DFT results

| compound | symmetry | case | functional | remark | electron affinity [eV] |
|---|---|---|---|---|---|
| (010) Al6P2As3Sb surface | Cm, #8 | d_slab = 18.2 Å | GGA-PBEsol | - | 3.85 |
| (11-20) ordered In0.5Ga0.5As surface | P3m1, #156 | d_slab = 4.1 Å | BLYP | - | 3.29 |
| zirconium beryllium silicide ZrBeSi | P6_3/mmc, #194 | (11-20) surface plane, d_slab = 7.4 Å | HSE | doubtful: the k-points may have missed a band edge, or a crossing of bands | 4.34 |
| (001) SnOS surface | P2_13, #198 | d_slab = 11.5 Å | GGA-PBE | - | 5.17 |
| (11-20) B2AsSb surface | R3m, #160 | d_slab = 8.9 Å | HSE | - | 4.30 |
| (001) germanium surface | - | H-passivated thin film, t = 8.5 Å | GGA-PBEsol | - | 3.60 |
| Al5P4As | R3m | (11-20) surface, 5.9 Å film | DFT-LDA | - | 5.29 |
| sodium strontium phosphide NaSrP | P-62m, #189 | (10-10) surface plane, d_slab = 20.0 Å | GGA-PBE | - | 2.07 |